Formula; Space group; Functional; Remark; net spin moment [μ_B/atom]
AlCo3O6; No. 146; r²SCAN; -; 0.00
ScFeSb2O6; No. 1; r2SCAN+U+rVV10; -; 0.17
Al2CrMoGe2; No. 5; r²SCAN; -; 0.33
Al6Ni4Mn; No. 71; r²SCAN; -; 0.00
InPd2F7; No. 15; r²SCAN; -; 0.00
Sr2Sc2O5; P-3m1; r²SCAN; -; 0.00
Mn3CrTiHf; No. 166; r²SCAN; -; 0.55
OsTm4TbTe4; No. 8; r2SCAN+rVV10; "4f moments left out; the magnetic order is undecided"; 0.08
RuZrCoO6; No. 149; r2SCAN+U; -; 0.00
TaCrN2; No. 166; r²SCAN; -; 0.00
VZn2; P6/mmm; r2SCAN+D4; -; 0.00
P4O9; Pnma; r2SCAN+rVV10; -; 0.00
ScPmSiO5; No. 61; r²SCAN; 4f moments left out; 0.00
LaSc3Si3; R3c; r²SCAN; -; 0.00
Ni2C; No. 166; r²SCAN; the magnetic order is undecided; 0.43
Mo3AlN5; No. 36; r²SCAN; -; 0.00
SiTe2; No. 72; r²SCAN; -; 0.00
TiCaBaF7; No. 14; r2SCAN+U; the magnetic order is undecided; 0.10
PdCu2GeO5; No. 10; r²SCAN; the magnetic order is undecided; 0.01
MgYLaO4; No. 19; r²SCAN; -; 0.00
Zr3C; No. 146; r²SCAN; -; 0.00
Au2SbI; P4/mmm; r2SCAN+rVV10; -; 0.00
Ca3C3Te; Cmcm; r2SCAN+rVV10; -; 0.00
Fe2NiSiO6; No. 14; HSE06; the magnetic order is undecided; 0.20